According to DFT (r2SCAN), chlorine incorporated on the selenium sublattice paired with a vacancy on the selenium sublattice in ZnSe has a complex binding energy for (Cl_Se–V_Se)••• formed from Cl_Se• + V_Se•• (> 0 is attractive) of -0.70 eV.
At the hybrid DFT (HSE06) level, the (110) surface of CoSbS in P213 (ending in CoSbS over Co, from the bulk band edges) shows a VBM depth below vacuum of 5.97 eV.